DFT results

MgZnO2 (Pmc21) with Sn on 6.25% of the Mg sites (1.3×10²¹ cm⁻³), ordered alloy, periodic array of neutral dopants, at the undoped r2SCAN lattice, no spin-orbit coupling by r2SCAN (remark: not checked against measurements) → calculated Ē(Sn s, gap) − EV 1.50 eV, calculated lower edge of the Sn s gap level relative to the VBM 1.28 eV, calculated upper edge of the Sn s impurity band in the gap, above the VBM 1.54 eV, occupation fraction of the Sn s-derived gap state 100 %, projected weight on Sn of the Sn s-orbital gap state 29 %